{"formula": "bismuth(III) sulfide", "sg": "Pnma", "case": "N_{i} center", "xc": "the study of a defect (r²SCAN+rVV10, against HSE06's band edges)", "defect formation energy at mid-gap under the most favorable growth conditions [eV]": 3.20, "interstitial formation energy at mid-gap (elemental reference) [eV]": 2.17}
{"formula": "Cd2 O1 Se1", "sg": "I-42d", "case": "Li_{i} center", "xc": "the study of a defect (r²SCAN, against HSE06's band edges)", "defect formation energy at mid-gap under the most favorable growth conditions [eV]": -0.55, "interstitial formation energy at mid-gap (elemental reference) [eV]": -2.27}